First-principles data

At the transition-state theory on r2SCAN+rVV10 level, one Ar atom in amorphous ZrSiO₄ network (at one cell's bottleneck, in a ring of 5 Zr, 4 Si and 9 O atoms, centred 1.83 Å from the nearest atom of the undisturbed glass, closest contact Ar to O 2.57 Å) (remark: not checked against measurements; a learned potential made the glass; bonds of the glass change; uncertain by an order of magnitude or more; a real film may be far more permeable) shows a log10 of that cell's dilute-gas permeability in mol/(m s Pa) at 25 °C of -42.5, a log10 of that cell's dilute-gas permeability in mol/(m s Pa) at 200 °C of -32.0, a log10 of that cell's dilute-gas permeability in mol/(m s Pa) at 400 °C of -26.6 and a log10 of that cell's dilute-gas permeability in mol/(m s Pa) at 900 °C of -21.2.

According to transition-state theory on PBE0-D3(BJ) on r2SCAN+rVV10 geometries, one CO molecule in amorphous TiSi₂O₆ network (remark: not checked against measurements; a learned potential made the glass; uncertain by an order of magnitude or more; a real film may be far more permeable) has a lg P at 25 °C (permeability P in mol/(m·s·Pa), dilute permeant, median over 5 cells) of -34.0, a lg P at 200 °C (permeability P in mol/(m·s·Pa), dilute permeant, median over 5 cells) of -27.3, a lg P at 400 °C (permeability P in mol/(m·s·Pa), dilute permeant, median over 5 cells) of -23.8 and a lg P at 900 °C (permeability P in mol/(m·s·Pa), dilute permeant, median over 5 cells) of -20.2.

At the transition-state theory on r2SCAN on r2SCAN+rVV10 geometries level, one CH4 molecule in amorphous As2Se3 (remark: not checked against measurements; a learned potential made the glass; uncertain by an order of magnitude or more; a real film may be far more permeable; in some cells one of the path's saddles is unconfirmed, so the barrier may be too low, or a lower path may be missing) shows a lg P at 25 °C (permeability P in mol/(m·s·Pa), dilute permeant, median over 5 cells) of -39.2, a lg P at 200 °C (permeability P in mol/(m·s·Pa), dilute permeant, median over 5 cells) of -30.1 and a lg P at 400 °C (permeability P in mol/(m·s·Pa), dilute permeant, median over 5 cells) of -25.4.

According to transition-state theory on PBE0-D3(BJ) on r2SCAN+rVV10 geometries, one Kr atom in amorphous MgSiO3 (remark: not checked against measurements; a learned potential made the glass; uncertain by an order of magnitude or more; a real film may be far more permeable; in some cells a lower path may be missing, or counted from a lower form of the glass, or one of the path's saddles is unconfirmed, so the barrier may be too low) has a lg P at 25 °C (permeability P in mol/(m·s·Pa), dilute permeant, median over 5 cells) of -84.4, a lg P at 200 °C (permeability P in mol/(m·s·Pa), dilute permeant, median over 5 cells) of -58.6, a lg P at 400 °C (permeability P in mol/(m·s·Pa), dilute permeant, median over 5 cells) of -45.5 and a lg P at 900 °C (permeability P in mol/(m·s·Pa), dilute permeant, median over 5 cells) of -32.2.

At the transition-state theory on rev-vdW-DF2 on r2SCAN+rVV10 geometries level, one NH3 molecule in amorphous SiO_x network with stoichiometry x = 1.5 (represented by Si₄₄O₆₆) (remark: not checked against measurements; the glass is a bond-switching model; may hold only below about 10^3 Pa; for the intact gas, which may also react with the glass; uncertain by an order of magnitude or more; a real film may be far more permeable; in some cells a lower path may be missing, or the gas only turns or shifts at the saddle, or one of the path's saddles is unconfirmed, so the barrier may be too low) shows a lg P at 25 °C (permeability P in mol/(m·s·Pa), dilute permeant, median over 5 cells) of -29.5.